Calculated properties

With transition-state theory on r2SCAN+rVV10, we obtain for MoCl5 adsorbed on SiOCH model surface of methylated a-SiO2 (2.8 Si-CH3/nm², 1.4 OH/nm²) (1.45 nm² surface unit cell, gas-phase pressure of 10 Pa) (remark: not checked against measurements; one patch of a glass that a learned potential made; the slab may have a lower form) a log10(equilibrium coverage) of the molecularly adsorbed species at 250 °C, as a fraction of sites and with reactions neglected of -6.7.

Calculations on tricarbonyl(trimethylenemethane)ruthenium adsorbed on a full inhibitor layer of acetylacetone (enol) (bound by Hacac → C5H7O2* + ½ H2; 2.7 per nm²), less one molecule per cell, on clean (110) facet of W (1.48 nm² surface unit cell, gas-phase pressure of 10 Pa) with transition-state theory on optB88-vdW//r2SCAN+rVV10 (remark: not checked against measurements; with estimated vibrations) yield a log10(equilibrium coverage) of the molecularly adsorbed species at 250 °C, as a fraction of sites and with reactions neglected of 0.0.

Calculations on MoCl5 adsorbed on a full inhibitor layer of butylphosphonic acid (bound by BuPO3H2 → PC4H10O3* + ½ H2; 5.7 per nm²) on clean (0001) facet of Ru (1.57 nm² surface unit cell, gas-phase pressure of 10 Pa) with transition-state theory on rev-vdW-DF2//r2SCAN+rVV10 (remark: not checked against measurements; each molecule is taken to wait as the bound ion; the adsorbed precursor is ionized, so this holds only at about one per cell; the reference layer relaxed to a lower form; with estimated vibrations) yield a log10(equilibrium coverage) of the molecularly adsorbed species at 400 °C, as a fraction of sites and with reactions neglected of -2.0.

With transition-state theory on rev-vdW-DF2//r2SCAN+rVV10, we obtain for RuO4 adsorbed on a full inhibitor layer of butanoic acid (bound by nPrCOOH + NH2* → C4H7O2* + NH3; 4.3 per nm²), less one molecule per cell, on amorphous Si3N4 with 4.3 NH2 and 4.3 NH per nm² (1.16 nm² cell, gas at 10 Pa) (remark: not checked against measurements; one patch of a glass that a learned potential made; the slab has a lower form; with estimated vibrations) a log10(equilibrium coverage) of the molecularly adsorbed species at 250 °C, as a fraction of sites and with reactions neglected of -8.5.

Calculations on MoO2Cl2 adsorbed on a full inhibitor layer of (diethylamino)trimethylsilane (bound by SiMe3(NEt2) + H* → SiC3H9* + C4H11N; 2.7 per nm²) on amorphous Al2O3 with 7.2 OH per nm² (1.11 nm² cell, gas at 10 Pa) with transition-state theory on r2SCAN+rVV10 (remark: not checked against measurements; one patch of a glass that a learned potential made; the slab has a lower form; with estimated vibrations) yield a log10(equilibrium coverage) of the molecularly adsorbed species at 400 °C, as a fraction of sites and with reactions neglected of -9.7.